Calculated properties

gaseous PdCp(OH), name: (cyclopentadienyl)(hydroxo)palladium by ωB97X-D3(BJ) (remark: a ground state's spin is unsure) => Hirshfeld atomic charge of Pd 0.63 e, net Hirshfeld charge on the C₅H₅ ligand -0.24 e, Hirshfeld charge of the hydroxo ligand -0.39 e, Hirshfeld spin on Pd 1.17, Hirshfeld spin population ρ_s(Cp) 0.56, Hirshfeld spin population on the hydroxo ligand 0.27
gaseous PdH(acac)⁻, doublet, anion of: (acetylacetonato)hydridopalladium by ωB97X-D3(BJ) => Hirshfeld atomic charge of Pd 0.16 e, Hirshfeld charge on the terminal H atom bonded to the central Pd -0.36 e, Hirshfeld charge of the acetylacetonate ligand -0.80 e, Hirshfeld spin on Pd 0.84, Hirshfeld spin population on the terminal H atom bonded to the central Pd 0.08, Hirshfeld spin population on the acetylacetonato ligand 0.08
gaseous PdF2, name: palladium difluoride by ωB97X-D3(BJ) (remark: a ground state's spin is unsure) => Hirshfeld atomic charge of Pd 0.80 e, net charge on each F atom from Hirshfeld population analysis -0.40 e, Hirshfeld spin on Pd 1.58, Hirshfeld ρ_s per F atom 0.21
gaseous PdO⁻, doublet, anion of: palladium monoxide by ωB97X-D3(BJ) => Hirshfeld atomic charge of Pd -0.32 e, Hirshfeld atomic charge of O -0.68 e, Hirshfeld spin on Pd 0.26, Hirshfeld spin on O 0.74
gaseous PdO, name: palladium monoxide by ωB97X-D3(BJ) => Hirshfeld atomic charge of Pd 0.41 e, Hirshfeld atomic charge of O -0.41 e, Hirshfeld spin on Pd 0.92, Hirshfeld spin on O 1.08
gaseous Pd(allyl)(NH2), name: (allyl)(amido)palladium by ωB97X-D3(BJ) => Hirshfeld atomic charge of Pd 0.53 e, net Hirshfeld charge on the allyl ligand -0.20 e, amido ligand charge (Hirshfeld) -0.33 e
gaseous Pd(OH)2, name: dihydroxopalladium by ωB97X-D3(BJ) => Hirshfeld atomic charge of Pd 0.66 e, Hirshfeld partial charge of each hydroxide ligand -0.33 e, Hirshfeld spin on Pd 1.41, Hirshfeld spin population per hydroxo ligand 0.29